{"compound": "orthorhombic FeSe2 (101)/cubic MgO (100)", "method": "r²SCAN+rVV10", "ideal work of separation [J m⁻²]": 0.432, "minimum distance across the interface d_min [angstrom]": 3.00, "interfacial dipole [eV]": 0.323}
{"compound": "β-(AlxGa1−x)2O3 (x = 0.75)/β-AlInxGa1−xO3 (x = 0.5) interface, pseudomorphic on β-Al0.75Ga1.25O3(010)", "method": "a dielectric-dependent hybrid with spin–orbit coupling", "remark": "this method failed a lab check: barrier for holes", "Ev(β-Al1.5Ga0.5O3) - Ev(β-AlIn0.5Ga0.5O3) [eV]": -0.0512}
{"compound": "cubic Nb (110)/cubic NbFeSb (110)", "method": "r²SCAN+rVV10", "minimum distance across the interface d_min [angstrom]": 2.54, "interfacial dipole [eV]": 0.627}
{"compound": "Ag(111) on LiCl(110) (rock salt structure)", "method": "r²SCAN+rVV10", "remark": "this method failed a lab check: a work of adhesion's change between two substrates", "ideal work of separation [J m⁻²]": 0.470, "interfacial work of adhesion (bounded above by 2γ of the metal) [J m⁻²]": 0.474, "wetting angle [°]": 128}